With r2SCAN+rVV10 with HSE06 band edges, we obtain for C2/m CuAl(11-2) on P63/mmc Sc2O2S(0001) (remark: this method failed a lab check: a barrier's change between two metals on one substrate) an Ec − EF at the interface of 0.559 eV and an EF − Ev at the interface of 2.68 eV.
Calculations on amorphous Sc2Zr2O7 on 4H-SiC with r2SCAN with hybrid band edges (remark: a learned potential made the glass; this method failed a lab check: barrier for electrons) yield an electron injection barrier of 0.575 eV.
Calculations on P21212 Pd7Se4(010) on C2/c SrSiO3(11-1) with r2SCAN+rVV10 with HSE06 band edges (remark: this method failed a lab check: a barrier's change between two metals on one substrate) yield an Ec − EF at the interface of 2.74 eV and an EF − Ev at the interface of 3.72 eV.
With r2SCAN+rVV10 with HSE06 band edges, we obtain for Cu2SiSe3 (010) covered by Au (111) (remark: this method failed a lab check: a barrier's change between two metals on one substrate) an Ec − EF at the interface of 0.744 eV and an EF − Ev at the interface of 0.669 eV.
Calculations on P6/mmm VB2(10-11) on Pnma GeSe(100), fit 2 with r2SCAN+rVV10 with HSE06 band edges (remark: this method failed a lab check: a barrier's change between two metals on one substrate) yield an Ec − EF at the interface of 0.437 eV and an EF − Ev at the interface of 0.895 eV.
Calculations on Fm-3m VN(100) on R-3m RbErS2(0001) with r2SCAN+rVV10 with HSE06 band edges (remark: this method failed a lab check: a barrier's change between two metals on one substrate; 4f levels left out) yield an Ec − EF at the interface of 2.86 eV and an EF − Ev at the interface of 0.299 eV.
With r2SCAN+rVV10 with HSE06 band edges, we obtain for Cs2P3 (001) covered by NbSe2 (0001) (remark: this method failed a lab check: a barrier's change between two metals on one substrate) an Ec − EF at the interface of 1.33 eV and an EF − Ev at the interface of 0.0600 eV.
Calculations on PbI2 (0001) covered by Au (111) with r2SCAN+rVV10 with HSE06 band edges (remark: this method failed a lab check: a barrier's change between two metals on one substrate) yield an Ec − EF at the interface of 0.0708 eV and an EF − Ev at the interface of 2.13 eV.
Calculations on the Si (110)/Mo3Ge interface with r2SCAN with HSE06 band edges yield an Ec − EF at the interface of 0.535 eV and an EF − Ev at the interface of 0.584 eV.
With r2SCAN+rVV10 with HSE06 band edges, we obtain for Nd2O2S (0001) covered by Cr2AlC (0001) (remark: this method failed a lab check: a barrier's change between two metals on one substrate; 4f levels left out) an Ec − EF at the interface of 0.979 eV and an EF − Ev at the interface of 2.91 eV.
Calculations on a film of Pb (111) on Ti-terminated PbTiO3 (100) with r2SCAN+rVV10 with HSE06 band edges yield an Ec − EF at the interface of 0.796 eV.
With r2SCAN with HSE06 band edges, we obtain for the Ge (110)/Hf5Ge3 interface an Ec − EF at the interface of 0.483 eV and an EF − Ev at the interface of 0.170 eV.
With r2SCAN+rVV10 with HSE06 band edges, we obtain for CuAlS2 (101) covered by SrTl (110) (remark: this method failed a lab check: a barrier's change between two metals on one substrate) an Ec − EF at the interface of 1.60 eV and an EF − Ev at the interface of 1.53 eV.
With r2SCAN+rVV10 with HSE06 band edges, we obtain for I-42m V3S(110) on F-43m InSb(110) (remark: this method failed a lab check: a barrier's change between two metals on one substrate) an Ec − EF at the interface of -0.154 eV and an EF − Ev at the interface of 0.242 eV.
Calculations on Im-3m Ta(110) on Fd-3m Ag2MoO4(110) with r2SCAN+rVV10 with HSE06 band edges (remark: this method failed a lab check: a barrier's change between two metals on one substrate) yield an Ec − EF at the interface of 1.48 eV and an EF − Ev at the interface of 2.01 eV.
With r2SCAN+rVV10 with HSE06 band edges, we obtain for a film of Rh (001) on SrO (110) an Ec − EF at the interface of 2.00 eV.